First-principles data

crystal  space group  theory  result
triclinic C8H24N4O20P4  P-1, no. 2  r2SCAN+rVV10  effective hole mass 3° away from the [011] direction 28 m0
Ag3RhCl6  P21/c  r2SCAN  hole band mass in a direction inclined at 5° to [001] 1.5 m0; mh* (∥ b) 1.8 m0; effective mass of holes at 5° to the bc-plane normal 3.4 m0